compound; space group; functional; CBM effective mass [m_e]
SbTeI (antimony telluroiodide); No. 216; r2SCAN+rVV10; 0.40
CaWO4; I41/a; r2SCAN; 3.73
sulvanite-type copper tantalum telluride; -; r2SCAN+rVV10; 1.00
KNb5O13; No. 57; r2SCAN; 2.36
Bi2Br3Cl3; No. 155; r2SCAN+rVV10; 0.51
RbY2CuSe4; No. 63; r2SCAN+rVV10; 0.63
CuZn2AlS4; No. 82; r2SCAN; 0.23
CdSnTeO6; P312; r2SCAN; 0.20